We ran DD-RSH-CAM on Sb-site Au (Au_Sb) in BiSbTe3 (space group No. 10) (ordered phase of the alloy) (remark: this charge state isn't settled) and found that its d_min(Au–Te), q = -2 is 2.69 Å and its Δr(Au) from the lattice site, q = -2 is 1.30 Å.